At the DFT-r2SCAN level, a disordered solid solution of Ta0.75Nb0.25Al3 (I4/mmm, tetragonal) shows a ΔE_mix of -0.6 meV per atom, an Ω (regular solution model) of -0.014 eV per shared site, a volumetric mass density of 6.36 g/cc and a volume in excess of the Vegard's law prediction of 0.0 %. At the DFT-r2SCAN level, Pt hopping between interstitial positions in diamond-cubic germanium (net charge 0) shows a migration barrier for 3D percolation of 0.48 eV. According to r2SCAN with HSE06 band edges, a missing Ge atom in HgAg2GeS4 (I-42m, tetragonal) (at the defect's most favorable μ limit) (remark: further charges may be stable) has a defect formation energy ΔHD,q (q = -3, EF = EV) of 6.15 eV and a defect formation energy ΔHD,q (q = -4, EF = EV) of 7.80 eV. According to DFT-HSE06, the In–In complex (In_Sn–In_Sn) in rutile tin(IV) oxide (P42/mnm, tetragonal) has a defect magnetic moment μ in the q = 0 state of 2 Bohr magnetons, a defect magnetic moment μ in the q = -1 state of 1 Bohr magnetons and a defect magnetic moment μ in the q = -2 state of 0 Bohr magnetons. At the DFT-r2SCAN level, the (10-10) facet of CrAg2O2 (P-3m1, trigonal) (outermost layer AgO, subsurface Cr) shows a change in distance of the outermost Ag atoms from the slab midplane on relaxation of -0.25 Å and a change in distance of the outermost O atoms from the slab midplane on relaxation of -0.01 Å. According to r2SCAN+rVV10, a self-trapped hole (STH) in ordered Mg0.25Cd0.5Zn0.25Te (I-4, tetragonal) (remark: no self-trapped carrier was found) has a trapping energy E_trap of 0.00 eV. According to DFT-r2SCAN, Nb and Rh on each other's sites in NbRh (P4/mmm) (charge: 0) has a swap energy ΔE_swap for two nearby atoms of 1.27 eV. According to DFT-HSE06, the (10-12) facet of WInLaO6 (P-31c, trigonal) (outermost layer O, subsurface 2 O, from the bulk band edges) has a VBM depth below vacuum of 7.90 eV. According to r2SCAN+rVV10, TaNbCSe2 (P3m1) has a layer strain upon isolation from the bulk of 0.0 %, a bulk layer spacing d of 9.07 Å and a minimum interlayer atom–atom distance of 3.73 Å. According to DFT-HSE06, the Al–Al complex (Al_Zn–Al_Zn) in wurtzite zinc monoxide (P63mc, hexagonal) has a binding energy Eb (EF at the VBM, positive if bound) of -0.60 eV, a binding energy Eb (EF at midgap, positive if bound) of -0.60 eV, a binding energy Eb (EF at the CBM, positive if bound) of -0.60 eV and a binding energy Eb (neutral pair from neutral constituents, positive if bound) of -0.60 eV. According to DFT-HSE06, Al(OH)3 (ATH) (P21/c, monoclinic) has a calculated energy band gap of an isolated layer of 6.20 eV. According to DFT-HSE06, the H–Nb complex (H_i–Nb_W) in 2H-tungsten(IV) selenide has a defect magnetic moment μ in the q = 0 state of 0 Bohr magnetons.